Simulation summary

hybrid DFT (HSE06) run on Zn₂Ga₂Al₂As₄SeS (space group P3m1) finished: calculated band-gap energy = 1.96 eV
DFT (r2SCAN) run on AgMg₂F₆ (space group P4₂/mnm) finished: calculated band-gap energy = 0.75 eV
r²SCAN+rVV10 run on Co₃Sn₃As₄ (space group P2₁/c) finished: calculated band-gap energy = 0.00 eV
r²SCAN+U+rVV10 run on VN₂O₇ (space group P1) finished: calculated band-gap energy = 2.30 eV
hybrid DFT (HSE06) run on Ba₂TeF₂ (space group I4/mmm) finished: calculated band-gap energy = 3.20 eV
r²SCAN+rVV10 run on SiN₂O₇ (space group P1) finished: calculated band-gap energy = 1.47 eV
HSE06+D3 run on MgGeO₂(OH)₂ (space group P2₁) finished: calculated band-gap energy = 5.41 eV
hybrid DFT (HSE06) run on V₂MoO₈ (space group P2₁/m) finished: calculated band-gap energy = 3.05 eV
DFT (r2SCAN) run on Ti₃RuC (space group P4/mmm) finished: calculated band-gap energy = 0.00 eV
hybrid DFT (HSE06) run on MgGeP₂ (space group I4̄2d) finished: calculated band-gap energy = 2.07 eV; vs experimental value: MgGeP2 (sphalerite, F-43m): band gap = 2.0 eV
hybrid DFT (HSE06) run on Sc₂Be₃C₃ (space group P6₃/mmc) finished: calculated band-gap energy = 0.52 eV
hybrid DFT (HSE06) run on Ca₂Mn₂As₂PH (space group Cmcm) finished: calculated band-gap energy = 1.07 eV
DFT (r2SCAN) run on Ni₂NbSi (space group Pm) finished: calculated band-gap energy = 0.00 eV
r²SCAN+U run on Ag2Fe2ZrO5 (space group P1) finished: calculated band-gap energy = 0.80 eV
DFT (r2SCAN) run on Hf₃TiN₅ (space group P6₃/mmc) finished: calculated band-gap energy = 0.00 eV
hybrid DFT (HSE06) run on Al2GeO5 (space group Pmmn) finished: calculated band-gap energy = 5.39 eV